{"formula": "bare W(110)", "case": "reaction [C3H8N]* + Hf(NMe2)4 → NMe2* + [C3H8N]Hf(NMe2)3* (Hf(NMe2)4 = tetrakis(dimethylamido)hafnium) at a full inhibitor layer of trimethylamine (bound by NMe3 → C3H8N* + ½ H2; 3.4 per nm²), less one molecule per cell,, 1.48 nm² cell", "xc": "r²SCAN+rVV10", "remark": "not checked against measurements", "E(adsorbed products) − E(separated reactants) [eV]": 0.15}
{"formula": "Si(111) terminated with one H per outermost Si atom", "case": "etch step (*Si)Si(OH)3 + OH(g) → *Si• + Si(OH)4(g) (OH• breaking the last Si-Si back bond; once the site has reacted with 2 H2O), 1.15 nm² surface cell", "xc": "r²SCAN+rVV10", "remark": "not checked against measurements", "energy of reaction between the separated reactants and the separated products [eV]": -3.51}
{"formula": "CH3CH2CHC(a) → CH3CHCHC(a) + H(a) on the Rh(111) facet", "xc": "rev-vdW-DF2", "remark": "not checked against measurements", "energy of reaction with all species adsorbed separately [eV]": 0.02}
{"formula": "surface decomposition of CH3OH* to CH3O* + H* on the Al termination of θ-CuAl2(001)", "xc": "optB88-vdW//rev-vdW-DF2", "remark": "not checked against measurements", "energy of reaction with all species adsorbed separately [eV]": -1.04}
{"formula": "formation of Ta(NH2)(HI)I3* from Ta(NH3)I4* on the N-terminated (10-11) facet of ε-phase TaN", "xc": "RPBE//rev-vdW-DF2", "remark": "this method puts whole depositions too far uphill", "energy of reaction with all species adsorbed separately [eV]": 1.20}
{"formula": "O elimination from cyclo[C(CH2CH3)(O)CHCHCHCH]* to give (EtCp)* + O* on Co(0001)", "xc": "r²SCAN+rVV10//rev-vdW-DF2", "remark": "not checked against measurements", "energy of reaction with all species adsorbed separately [eV]": -0.64}
{"formula": "a-Si3N4 with 4.3 NH2/nm² and 4.3 NH/nm²", "case": "reaction N-H* + Si2H6 → N-SiH3* + SiH4, 1.16 nm² supercell", "xc": "r²SCAN+rVV10", "remark": "not checked against measurements; its edge-sharing tetrahedra may be unusually reactive; one patch of a glass that a learned potential made; the slab has a lower form", "E(adsorbed products) − E(separated reactants) [eV]": -0.95, "E(separated products) − E(separated reactants) [eV]": -0.71, "reaction energy for desorption of the gaseous product [eV]": 0.24}
{"formula": "(0001) surface of rhenium carrying 1.0 F per nm² on the terrace", "case": "etch step *ReF5 + *F → ReF6(g) (the Re is an adatom, and takes F from the terrace), 1.05 nm² surface cell", "xc": "RPBE//r²SCAN+rVV10", "remark": "not checked against measurements; the open-shell product is less sure", "reaction energy to the separated products [eV]": 1.46, "desorption energy of the gaseous reaction product [eV]": 0.34}